- Ba4Sr2Lu3Bi3O18 (Cm): DD-r²SCANH with spin-orbit coupling DD-r²SCANH direct–fundamental gap difference Eg,dir − Eg 0.07 eV
- rock-salt HfC (Fm-3m): DFT (r2SCAN) modulus of rigidity (G) 195 GPa, E-modulus 463 GPa [measured: shear modulus 195 GPa (B1 NaCl, 298 K), Young's modulus 430 GPa]
- otavite (CdCO3) (R-3c): DFT (r2SCAN) bulk modulus K 106 GPa [measured: bulk modulus 97 GPa]
- Y2B4C (100) (Pbam): DFT (r2SCAN) surface formation energy 1.47 J/m^2
- Fe7Al12 (P-1): r²SCAN+DMFT at 600 K with a fixed double counting, paramagnetic, with an assumed rate for phonons electrical resistivity at 600 K from dynamical mean-field theory 204 μΩ cm
- InGeSe3 (R-3): DFT (r2SCAN) bulk modulus K 23 GPa
- Ho3TlN (211) (Pm-3m): DFT (r2SCAN) surface formation energy 1.45 J/m^2
- Sc2ZnN (Cmcm): r²SCAN, at 300 K with vibrations V(300 K) from r2SCAN with phonon contributions 15.24 Å3/atom
- AuSbTe (C2/c): r²SCAN+rVV10 calculated density 9.09 g cm⁻³, energy above the lowest-energy combination of other phases -37 meV per atom, cohesive energy Ec 3.16 eV atom⁻¹
- Mo2O3 (R-3c): DFT (r2SCAN) magnetic moment per atom 0.00 Bohr magnetons per atom
- Ra3Ru2O9 (R-3c): DFT (r2SCAN) maximum local moment m_max 0.94 μB, magnetic polarization J 0.22 T, energy of the lowest non-ferromagnetic order relative to the ferromagnetic state 10 meV per magnetic atom
- ZnNiMnO4 (Imma): r²SCAN+U calculated Eg^dir 1.46 eV